First-principles data

monoclinic ZrO₂ (P2₁/c), Ta-vacancy pair (Ta(Zr)–V(O)), charge 0, spin 1/2, on the O site with 4 Zr at a mean 2.21 Å, about C1 symmetry, nucleus: Zr with 7 O at 2.04 to 2.27 Å, 3.58 Å from the atom with the most spin | r2SCAN on HSE06 geometries (remark: hardly checked against measurements for such a metal; the isotropic part is numerically unsure by about 3 MHz; the isotropic part lacks core polarization; in a test radical the isotropic part was over 25% off the all-electron value) | isotropic ⁹¹Zr HFCC -4.46 MHz